Computed values

[r2SCAN] SrIrRhO6 (P312) (remark: doubtful): formation energy = -1.40 eV/atom
[HSE06] Mg2CrMn3S8 (R-3m), neutral S vacancy (next to 1 Cr, 1 Mg and 2 Mn), 28-atom cell, from the pure elements (remark: doubtful: it includes the strain energy of another functional's geometry): ΔEf = -0.10 eV
[PBEsol] Zr₂HfMoC₄ (P2/m): calculated energy gap = 0.00 eV
[r2SCAN] LaTi₃O₇ (P2₁/m), S substitutional on O (site 5 of 7), 1 of 28 replaced (remark: doubtful: the average over energy may be far from the value at the Fermi level itself, and can even change the other way): mean density of states in a window of roughly ±0.4 eV centred on EF = 0.304 states/eV per atom
[vdW-DF3-opt1] 4H-Ge, substitutional Rh (site 2 of 2), 1 of 32 replaced: calculated ε(lowest unoccupied) − ε(highest occupied) = 0.000 eV
[r2SCAN] Sc₈Se (P6̄2m), neutral Sc vacancy defect (13-fold site), Se-rich limit, 27-atom supercell: ΔEf = 1.79 eV
[N12] Fe₆BGe₂ (P6̄2m), Sb substitutional on Ge, 1 of 6 replaced (remark: doubtful: it includes the strain energy of another functional's geometry): ΔE_sub = 1.11 eV
[PBEsol] Mn2FeNi (I-4m2), (100) surface, 5.2 Å film (remark: doubtful): work function φ = 4.62 eV
[OFR2] Zr2S3 (R-3), Sc substituting for Zr (site 2 of 3), 1 in 16: mean density of states in a window of roughly ±0.4 eV centred on EF = 0.435 states/eV per atom
[r2SCAN] NaLiTaNbTe₄ (C2/m): average bond length from Nb to its 6 closest atoms = 2.819 Å, average bond length from Ta to its 6 closest atoms = 2.810 Å
[PET-OMat-S+D3(BJ) (machine-learned potential)] NaTaBr₆ (C2/m): formation energy = -1.34 eV/atom
[BEEF-vdW] AuCu₄ (Immm), neutral Cu vacancy defect (next to 4 Au and 8 Cu), 35 atoms per supercell: mean density of states in a window of roughly ±0.4 eV centred on EF = 0.290 states/eV per atom